Computed values

Ag1 Ca3 Ge3 (Cmcm, no. 63)
functional: r²SCAN
ε<sub>1</sub> at 633 nm: 4.6
Im(ε) at 633 nm: 17

CaPtIn4 (Cmcm)
functional: r²SCAN
ε<sub>1</sub> at 633 nm: -9.9
Im(ε) at 633 nm: 25

Ag1 Al1 Cu1 Y1 (F-43m, no. 216)
functional: r²SCAN
ε<sub>1</sub> at 633 nm: 2.3
Im(ε) at 633 nm: 16

Ag2 Al2 Au5 (C2/m, no. 12)
functional: r²SCAN
ε<sub>1</sub> at 633 nm: -18
Im(ε) at 633 nm: 15

Ca1 In5 Pd1 (P4/mmm, no. 123)
functional: r²SCAN
ε<sub>1</sub> at 633 nm: -20
Im(ε) at 633 nm: 24

Co2 Ni1 (Immm, no. 71)
functional: r²SCAN
ε<sub>1</sub> at 633 nm: -9.7
Im(ε) at 633 nm: 19

Cu1 La3 O1 (Pnma, no. 62)
functional: r²SCAN
ε<sub>1</sub> at 633 nm: -11
Im(ε) at 633 nm: 17

Mg3 Sr1 Zn3 (P6<sub>3</sub>/m, no. 176)
functional: r²SCAN
ε<sub>1</sub> at 633 nm: -20
Im(ε) at 633 nm: 20